| compound | space group | theory | remark | highest phonon wavenumber at q = 0 (without LO–TO splitting) [cm^-1] |
|---|---|---|---|---|
| Ga3AlAs4 | Cm, no. 8 | MACE-MPA-0 (machine-learned potential) | without LO-TO splitting | 332 |
| Ag2SnCSiO7 | P2_1/m, no. 11 | SevenNet-0 (machine-learned potential) | without LO-TO splitting | 1556 |
| HfTiCN | P4/mmm, no. 123 | PET-OMAD-S (machine-learned potential) | without LO-TO splitting | 667 |
| SnGe4Se5 | R3m, no. 160 | PET-OMat-S (machine-learned potential) | without LO-TO splitting | 207 |